DFT results

| Formula | Symmetry | Case | Theory | Remark | Result |
|---|---|---|---|---|---|
| C₂H₅ adsorbate on molybdenum (110) with ethylbenzene preadsorbed at an areal density of 1.7 nm⁻² | - | 1.75 nm² cell, PhEt: ethylbenzene | rev-vdW-DF2 | this method missed its lab check on clean surfaces; the search may have missed a lower arrangement of the layer | formation energy (against CH4(g) and H2(g)) 0.58 eV |
| Ni(C₂H₄)Cl_ads on nickel (111) | - | - | r2SCAN+rVV10//rev-vdW-DF2 | the same calculation in rev-vdW-DF2 missed its lab check | formation energy (against Ni(s), CH4(g), HCl(g) and H2(g)) 0.60 eV |
| O adatom on Rh(111) precovered with 6.0 P atoms per nm² | - | slab area 1.01 × 10⁻¹⁴ cm² per cell | rev-vdW-DF2 | this method missed its lab check on clean surfaces | formation energy (against H2O(g) and H2(g)) -0.01 eV; change in adsorption energy from the clean surface (positive if weaker) -0.22 eV |
| SiFI adsorbed on Si/Ti-terminated Ti5Si3(0001) | - | - | optB88-vdW//rev-vdW-DF2 | the same calculation in rev-vdW-DF2 missed its lab check; the program warned about an electronic state | formation energy (against HF(g), SiH4(g), HI(g) and H2(g)) -3.90 eV |
| interstitial oxygen near the 4H-SiC(112̄0)/SiO₂ interface | - | depth 1.0 Å in amorphous SiO₂ measured from interface 2, bonds to 2 Si in the +2 charge state and to 2 Si in the -2 state, Fermi energy at the VBM of 4H-SiC, referenced to molecular O₂ | HSE06 hybrid DFT | one site in one model; its rebonding leaves an atom further out short of a bond; not checked against measurements | formation energy (charge -1) 2.36 eV; formation energy (charge -2) 4.18 eV |
| cyclo[C(CHCH2)CHCHCHCH] adsorbed on Ru/Si-terminated CsCl-type RuSi(110) precovered with 14.4 Si per nm² | - | slab area 0.97 × 10⁻¹⁴ cm² per cell | RPBE//rev-vdW-DF2 | the same calculation in rev-vdW-DF2 missed its lab check on clean surfaces; the surface itself rearranges; the layer rearranges into a higher form than its reference, and a lower one may exist | formation energy (against CH4(g) and H2(g)) 9.37 eV; change in adsorption energy from the clean surface (positive if weaker) -0.06 eV |
| H interstitial near the interface between HfO₂/SiO₂ and Si₀.₇₅Ge₀.₂₅(001) strained to Si | - | 0.1 Å into the Si0.75Ge0.25 from interface 1, the upper (001) face of Si0.75Ge0.25 against SiO2, bonded to 1 Ge + 1 Si at charge +1, bonded to 1 Si at charge -1, Fermi level at the VBM of Si0.75Ge0.25, against H2 molecules | r2SCAN meta-GGA | one site in one model; not checked against measurements | formation energy (charge +1) 0.64 eV; formation energy (charge 0) 0.89 eV; formation energy (charge -1) 1.36 eV |
| CH₂CHCHCH_ads on iridium (100) | - | - | r2SCAN+rVV10//rev-vdW-DF2 | the same calculation in rev-vdW-DF2 missed its lab check | formation energy (against CH4(g) and H2(g)) 2.26 eV |
| CH₂CCHCC on Al/Cu-terminated η2-CuAl(001) (axis setting b < c < a) | - | - | r2SCAN+rVV10//rev-vdW-DF2 | the same calculation in rev-vdW-DF2 missed its lab check | formation energy (against CH4(g) and H2(g)) 7.61 eV |
| CHCHCHCC surface species on a Ni₂Al₃(101̄1) slab with aluminum termination | - | - | RPBE//rev-vdW-DF2 | the same calculation in rev-vdW-DF2 missed its lab check | formation energy (against CH4(g) and H2(g)) 6.81 eV |
| CH₃CHI on the Ru(0001) surface at a 2,4-dimethylpentadienyl precoverage of 1.3 nm⁻² | - | 1.59 nm² cell, dmpd: 2,4-dimethylpentadienyl | rev-vdW-DF2 | this method missed its lab check on clean surfaces | formation energy (against CH4(g), HI(g) and H2(g)) 0.51 eV |
| gallium vacancy near the heterointerface of pseudomorphic Al₀.₂₅Ga₀.₇₅N grown on GaN(0001) | - | 4.2 Å into the Al0.25Ga0.75N from interface 1, the Ga face, (0001), of GaN against Al0.25Ga0.75N, at a site bonded to 4 N, Fermi level at the VBM of GaN, against α-Ga | r2SCAN meta-GGA | one site in one model; a broken-symmetry spin state; not checked against measurements | formation energy (charge +1) 7.42 eV |
| SiH₃SiH₂ adsorbed on the Br-precovered (6.5 nm⁻²), Si-terminated (112) surface of tetragonal MoSi₂ | - | slab area 1.24 × 10⁻¹⁴ cm² per cell | rev-vdW-DF2 | this method missed its lab check on clean surfaces; the surface itself rearranges; the layer rearranges into a higher form than its reference, and a lower one may exist; the layer has a lower arrangement that the search missed | formation energy (against SiH4(g) and H2(g)) -0.12 eV; change in adsorption energy from the clean surface (positive if weaker) 0.80 eV |
| chlorine interstitial in low-density a-InGaZnO₄ with a density of 5.24 g cm⁻³ | - | at a site where it rests at charge -1 as a chloride ion, with Cl bonded to In at 2.60 Å, Fermi level at the conduction band minimum, against ½Cl2 | HSE06 (relaxed in HSE06) | a learned potential made the glass; not checked against measurements; one site in one model | formation energy (charge -1) -1.20 eV |
| SiF3 adsorbed on Si-terminated PtSi(011) (axes b < a < c) precovered with 10.1 Si per nm² | - | 1.58 nm² cell | optB88-vdW//rev-vdW-DF2 | the same calculation in rev-vdW-DF2 missed its lab check on clean surfaces | formation energy (against HF(g), SiH4(g) and H2(g)) -4.64 eV; change in adsorption energy from the clean surface (positive if weaker) 0.22 eV |
| rhodium silicide | Pnma | point defect V_Si×, element-rich limits at μi = μi(pure element) or where a vacancy formation energy reaches zero, other compounds neglected | PBEsol on r2SCAN geometries | not checked against measurements | formation energy (Rh-rich) 1.52 eV; formation energy (Si-rich) 3.29 eV |
| near-interface V_O in a HfO₂/SiO₂/Si(001) heterostructure | - | 0.8 Å into the amorphous SiO2 from interface 3, the second interface of SiO2 with HfO2, at a site bonded to 2 Hf + 1 Si, Fermi level at the VBM of Si, against O2 molecules | HISS | one site in one model; not checked against measurements | formation energy (charge +1) 6.14 eV |
| SiH₂I on EtCp-precovered (1.9 nm⁻²) Co/Si-terminated CoSi(100) | - | slab area 1.56 × 10⁻¹⁴ cm² per cell | rev-vdW-DF2 | this method missed its lab check on clean surfaces | formation energy (against SiH4(g), HI(g) and H2(g)) -2.80 eV |
| interstitial oxygen near the interface between amorphous Al₂O₃ and bixbyite In₂O₃(001) | - | 2.7 Å into the amorphous Al2O3 from interface 2, bonded to 1 Al + 1 In + 1 O at charge +2, bonded to 3 Al at charge -2, Fermi level at the VBM of bixbyite In2O3, against O2 molecules | HISS | one site in one model; not converged with the cell's size; its depth differs with its charge; not checked against measurements | formation energy (charge +2) -2.76 eV |
| an O vacancy near the interface of Hf0.5Zr0.5O2/SiO2 on Si(001) | - | 1.1 Å into the amorphous Hf0.5Zr0.5O2 from interface 2, the first interface of SiO2 with Hf0.5Zr0.5O2, at a site bonded to 1 Hf + 2 Zr, Fermi level at the VBM of Si, against O2 molecules | HISS | one site in one model; not checked against measurements | formation energy (charge +1) 5.83 eV; formation energy (charge 0) 6.96 eV |
| CH₃C(C)(CH₂)NH₂_ads on platinum (111) | - | - | r2SCAN+rVV10//rev-vdW-DF2 | the same calculation in rev-vdW-DF2 missed its lab check | formation energy (against CH4(g), NH3(g) and H2(g)) 3.32 eV |
| atomic Si adsorbed on Ni/Si-terminated NiSi(111) precovered with 2.6 Si per nm² | - | 1.16 nm² cell | r2SCAN+rVV10//rev-vdW-DF2 | the same calculation in rev-vdW-DF2 missed its lab check on clean surfaces | formation energy (against SiH4(g) and H2(g)) 0.36 eV; change in adsorption energy from the clean surface (positive if weaker) 1.15 eV |
| Zr(CH3O)(MeCp) adsorbed on Si-terminated ZrSi2(021) (axes c < a < b) | - | - | optB88-vdW//rev-vdW-DF2 | the same calculation in rev-vdW-DF2 missed its lab check | formation energy (against Zr(s), CH4(g), H2O(g) and H2(g)) 2.80 eV |
| CHCHNH₂ surface species on a NiAl(100) slab with aluminum termination | - | - | RPBE//rev-vdW-DF2 | the same calculation in rev-vdW-DF2 missed its lab check | formation energy (against CH4(g), NH3(g) and H2(g)) 1.57 eV |
| In on Al's site near the interface of amorphous Al2O3 on amorphous InGa3Zn2O8 | - | 1.4 Å into the amorphous Al2O3 from interface 1, at a site bonded to 4 O, Fermi level at the VBM of amorphous InGa3Zn2O8, against tetragonal In and fcc Al | HISS | one site in one model; a hybrid's energy for a metal is a doubtful reference; not checked against measurements | formation energy (charge 0) 3.87 eV |
| N_O centre near the interface of Al₂O₃-capped Al₀.₂₅Ga₀.₇₅N(0001) | - | 1.0 Å into the amorphous Al2O3 from interface 1, the Ga face, (0001), of Al0.25Ga0.75N against Al2O3, at a site bonded to 2 Al + 1 Ga, Fermi level at the VBM of Al0.25Ga0.75N, against N2 molecules and O2 molecules | r2SCAN meta-GGA | one site in one model; not checked against measurements | formation energy (charge 0) 4.67 eV; formation energy (charge -1) 6.54 eV |
| nitrogen on the oxygen site near the interface of a-Al₂O₃ on a-InGaZnO₄ | - | 0.4 Å into the amorphous Al2O3 from interface 2, at a site bonded to 2 Al + 2 In, Fermi level at the VBM of amorphous InGaZnO4, against N2 molecules and O2 molecules | HSE06 hybrid DFT | one site in one model; includes a wider rearrangement of the stack; not converged with the cell's size; not checked against measurements | formation energy (charge +3) -0.54 eV |
| interstitial hydrogen near the interface between amorphous Y₂O₃ and the underlying amorphous SiO₂ | - | distance to interface 1 = 3.8 Å, in a-Y₂O₃, CN(O) = 1 at q = +2, CN(Y) = 3 at q = -1, EF - E_VBM(a-Y₂O₃) = 0, μ referenced to H₂ molecules | r2SCAN meta-GGA | one site in one model; includes a wider rearrangement of the stack; a charge may be bound only by the small cell; its depth differs with its charge; not checked against measurements | formation energy (charge +2) -2.58 eV |
| germanium vacancy close to the Ge(001)/SiO₂ interface | - | 4-fold Ge-coordinated site in Ge, 3.4 Å away from interface 1, EF = EV(Ge), μ from elemental Ge | HSE06 hybrid DFT | one site in one model; not checked against measurements | formation energy (charge -4) 5.21 eV |
| CH₂ on CH₃-precovered (7.6 nm⁻²) Ni-terminated δ-Ni₂Si(100), b<a<c | - | slab area 1.05 × 10⁻¹⁴ cm² per cell | rev-vdW-DF2 | this method missed its lab check on clean surfaces; the search may have missed a lower arrangement of the layer | formation energy (against CH4(g) and H2(g)) 1.88 eV; change in adsorption energy from the clean surface (positive if weaker) 0.86 eV |
| amorphous gallium zinc oxide (1:1 Ga:Zn) with one O replaced by F | - | O position with first-shell Ga at 1.84, 1.89 Å and Zn at 1.91 Å in the undefected host, EF at the CB minimum, (1/2)F₂ and (1/2)O₂ as energy references | HISS | a learned potential made the glass; not checked against measurements; one site in one model; includes a lasting rearrangement of the glass | formation energy (charge +1) 0.15 eV |
| near-interface oxygen vacancy in a-La₂O₃/a-SiO₂ | - | 2.9 Å into the amorphous La₂O₃ from interface 2, site bonded to 4 La, EF at the VBM of amorphous La₂O₃, vs. O₂ molecules | r2SCAN meta-GGA | one site in one model; includes a wider rearrangement of the stack; not converged with the cell's size; a lower structure may be missing; not checked against measurements | formation energy (charge +2) -0.45 eV |